DFT results

Cl substituting for Se (site 1 of 2) in MgScSe2 [R3m] (1 in 14) was studied in r²SCAN+SOC (remark: doubtful: it includes the strain energy of another functional's geometry), where its ΔE_sub equals 0.53 eV.
Within HISS, the orthorhombic ordered Cs0.5K0.5C(010) surface [Pnma, orthorhombic] (d_slab = 8.8 Å) is found to have a calculated VBM–CBM gap of 3.83 eV.
Within r²SCAN+rVV10, Zr4CuN2 [P21/m] is found to have a mean density of states in a window of roughly ±0.4 eV centred on EF of 0.461 states/eV per atom.
Ru incorporated on the Rh sublattice in orthorhombic RhPd2Cu5 [Fmmm, orthorhombic] (substitution level 1/4) was studied in r2SCAN meta-GGA, where its unit-cell parameter a equals 5.416 Å, its unit cell dimension b equals 5.414 Å, its c equals 13.92 Å, its average distance from the dopant site to its 12 nearest neighbors equals 2.605 Å and its change in average atomic volume equals 0.189 %.